{"formula": "Cl-terminated Si(100)-(2×1) (one Cl per dimer atom)", "case": "one impact of a neutral 5 eV F atom, θ_i = 0°, b = 1.91 Å from Si at −1.2 Å and 0.14 Å from Si at −2.5 Å relative to the top, T_slab = 0 K, at max force on the projectile", "xc": "r2SCAN molecular dynamics", "remark": "one trajectory, not a mean", "force acting on the projectile [eV/Å]": 20.6, "instantaneous distance of the projectile from the nearest silicon atom [Å]": 1.37, "depth z of the projectile (z = 0 at the topmost host atom, z > 0 below) [Å]": 1.19}
{"formula": "fluorinated m-HfO2(-111) (18.3 F/nm²)", "case": "one impact of a neutral 75 eV Ar atom, 0° incidence, targeted 0.1 Å from the highest atom, which is F, passing 0.08 Å from F 1.8 Å over the top and 0.69 Å from Hf level with the top, 0 K slab, when the force on the projectile peaks", "xc": "r2SCAN molecular dynamics", "remark": "one trajectory, not a mean", "force acting on the projectile [eV/Å]": 76.3, "instantaneous distance of the projectile from the nearest fluorine atom [Å]": 1.14, "depth z of the projectile (z = 0 at the topmost host atom, z > 0 below) [Å]": -2.56, "E_kin of the projectile [eV]": 27.44}